We ran DFT (r2SCAN) on Cu_Mn in Cu2Sb-type manganese aluminum germanide [P4/nmm, #129] (site fraction 1/8) and found that its lattice constant a is 3.898 Å, its lattice constant c is 5.957 Å, its mean distance from the doped site to its 12 nearest neighbours is 2.660 Å and its change in volume per atom is 1.699 %.

We ran PBEsol+DMFT on Rh_W in tetragonal tungsten trioxide [P4/ncc, #130] (x_Rh = 25%) and found that its largest lasting moment of a d shell in the paramagnet is 0.988 μB and its largest instantaneous moment of a d shell is 1.728 μB.

When the (001) surface of Fe4 Pd2 Pt3 [C2/m, #12] (15.3 Å thick layer) is calculated with TM, the density of states within about 0.2 eV of the Fermi level is 0.771 states/eV per atom, the spin polarisation near the Fermi level is -61.09 % and the largest spin moment on one atom is 3.240 μB.

We ran rev-vdW-DF2 on a neutral Se vacancy (site 1 of 3) in W3VS5Se3 [Pm] (24-atom cell) and found that its density of states within about 0.4 eV of the Fermi level is 0.337 states/eV per atom.

When the (100) surface of ordered In0.8Ga0.2Te0.8Se0.2 [Imm2, #44] (4.3 Å thick layer) is calculated with hybrid DFT (HSE06), the work function is 4.87 eV.

We ran DFT (PBEsol) on the (110) surface of Ag5 Ca1 La4 [P4/mmm, #123] (7.8 Å thick layer) and found that its surface energy is 0.85 J/m².

When a 2D sheet of 4H-lead iodide (layer count 3) is calculated with r2SCAN+rVV10, the electron affinity is 3.80 eV.

We ran WC on V_Hf (q = 0) in C5 Hf1 Nb2 Ti2 [R3m, #160] (periodic cell with 40 atoms) and found that its density of states within about 0.4 eV of the Fermi level is 0.290 states/eV per atom.